{"compound": "Mg2TaO3", "space_group": "Immm", "system": "on the lattice of Mg2VO3", "method": "r²SCAN", "⟨dNN⟩ [Å]": 2.034, "mean distance d_avg of the 6 nearest atoms from the Ta site [Å]": 2.211}
{"compound": "Sr2BiPO6", "space_group": "Cmc21", "system": "on the lattice of Ca2BiPO6", "method": "HSE", "⟨dNN⟩ [Å]": 1.882, "mean distance d_avg of the 7 nearest atoms from the Sr site [Å]": 2.506}
{"compound": "KTl2TaSe4", "space_group": "I-42m, tetragonal", "system": "at the lattice parameters of RbTl2TaSe4", "method": "GGA-PBEsol", "⟨dNN⟩ [Å]": 2.717, "mean distance d_avg of the 14 nearest atoms from the K site [Å]": 3.751}
{"compound": "Mg4NiO5", "space_group": "C2/m, monoclinic", "system": "spin spiral with a rotation angle of 120°", "method": "GGA-PBEsol", "⟨dNN⟩ [Å]": 2.081}
{"compound": "ScAu6Bi", "space_group": "P4/mmm", "system": "on the lattice of ScPd6Bi", "method": "r²SCAN", "⟨dNN⟩ [Å]": 2.794, "mean distance d_avg of the 12 nearest atoms from the Au site [Å]": 2.858}
{"compound": "Ti2CrPt9", "space_group": "P4/mmm", "system": "-3% biaxial strain in the (110) plane, other dimensions held", "method": "GGA-PBEsol", "⟨dNN⟩ [Å]": 2.660, "minimum first-shell distance around Pt [Å]": 2.654, "longest center-to-vertex distance in the Pt coordination polyhedron [Å]": 2.749}
{"compound": "Nb6Fe7", "space_group": "R-3m, rhombohedral", "system": "at the lattice parameters of Nb6V7", "method": "r²SCAN", "⟨dNN⟩ [Å]": 2.640, "average distance from the Fe site to the atoms in its nearest-neighbour shell [Å]": 2.741}
{"compound": "Ga5N2As3", "space_group": "R3m, rhombohedral", "system": "at the lattice parameters of Ga5N2P3", "method": "r²SCAN", "⟨dNN⟩ [Å]": 2.126, "mean distance d_avg of the 4 nearest atoms from the As site [Å]": 2.311}
{"compound": "tetragonal β-bismuth(III) oxide", "system": "+1% [110] uniaxial strain, lateral dimensions fixed", "method": "HSE", "⟨dNN⟩ [Å]": 2.102, "minimum first-shell distance around O [Å]": 2.098, "longest center-to-vertex distance in the O coordination polyhedron [Å]": 2.360}
{"compound": "K6Na6BiAs3", "space_group": "Cm, monoclinic", "system": "at the lattice parameters of K6Na6BiSb3", "method": "r²SCAN", "⟨dNN⟩ [Å]": 3.285, "mean distance d_avg of the 11 nearest atoms from the As site [Å]": 3.514}
{"compound": "alpha-silicon nitride", "system": "sheared by +3.6% between the [0001] and [11-20] axes", "method": "HSE", "⟨dNN⟩ [Å]": 1.724, "minimum first-shell distance around Si [Å]": 1.708, "longest center-to-vertex distance in the Si coordination polyhedron [Å]": 1.755}
{"compound": "HfZr3P4", "space_group": "P-3m1, trigonal", "system": "sheared by +3.38% between the [11-20] and [1-100] axes", "method": "r²SCAN", "⟨dNN⟩ [Å]": 2.599, "minimum first-shell distance around P [Å]": 2.558, "longest center-to-vertex distance in the P coordination polyhedron [Å]": 2.743}